Computed values

Si5GeSn4 (space group R3m) by GGA-PBEsol → average volume per atom 25.8 Å3/atom
CoGeMg (space group P4/nmm), (001)-plane biaxial strain: +1.5%, cell clamped out of plane by HSE → theoretical band gap E_g 0.00 eV